Task: estimate the r²SCAN result for InWO4 [Cmmm].
Answer: lattice constant a 6.769 Å, lattice constant b 6.997 Å, lattice constant c 3.050 Å, density 8.337 g/cm³, mean distance to the nearest neighbour 1.979 Å and shortest distance from In to its first shell of neighbours 2.134 Å